{"compound": "NiWP2 (10-10)", "space_group": "#194", "system": "11.5 Å thick film", "method": "DFT-HSE06", "remark": "doubtful: it includes the strain energy of another functional's geometry", "E_surf [J m⁻²]": 1.98}
{"compound": "Y5Ir2 (001)", "space_group": "#15", "system": "10.6 Å thick film", "method": "DFT-HSE06", "remark": "doubtful: it includes the strain energy of another functional's geometry", "E_surf [J m⁻²]": 1.21}
{"compound": "Mg3ZnAl", "space_group": "C2/m", "system": "(110) surface, 12.5 Å film", "method": "DFT-r2SCAN", "E_surf [J m⁻²]": 0.77}
{"compound": "MgInAl (100)", "space_group": "#129", "system": "10.8 Å thick film", "method": "PBEsol+SOC", "remark": "doubtful: it includes the strain energy of another functional's geometry", "E_surf [J m⁻²]": 0.71}
{"compound": "MoIr5", "space_group": "C2/m", "system": "(110) surface, 10.4 Å film", "method": "DFT-r2SCAN", "E_surf [J m⁻²]": 3.32}
{"compound": "LaAlSi2 (11-20)", "space_group": "#164", "system": "8.3 Å thick film", "method": "PET-MAD-S 1.6 (machine-learned potential)", "E_surf [J m⁻²]": 1.00}
{"compound": "CoPt2", "space_group": "I41/amd", "system": "(001) surface, 5.7 Å film", "method": "r2SCAN+rVV10", "remark": "doubtful: it includes the strain energy of another functional's geometry", "E_surf [J m⁻²]": 2.70}
{"compound": "Nb4Ni (010)", "space_group": "#69", "system": "8.6 Å thick film", "method": "DFT-r2SCAN", "E_surf [J m⁻²]": 2.23}
{"compound": "TaO2 (tantalum dioxide)", "space_group": "#14", "system": "(010)-oriented surface, 9.6 Å thick film", "method": "DFT-HSE06", "E_surf [J m⁻²]": 1.19}
{"compound": "HfTi2Se", "space_group": "Cmcm", "system": "(010) surface, 14.6 Å film", "method": "HISS", "remark": "doubtful: it includes the strain energy of another functional's geometry", "E_surf [J m⁻²]": 2.27}
{"compound": "SrPd2ZnAl (100)", "space_group": "#119", "system": "6.3 Å thick film", "method": "r2SCAN+D3(BJ)-ATM", "E_surf [J m⁻²]": 1.18}
{"compound": "FeCo8Ni3", "space_group": "P-31m", "system": "(10-10) surface, 11.1 Å film", "method": "DFT-r2SCAN", "E_surf [J m⁻²]": 2.60}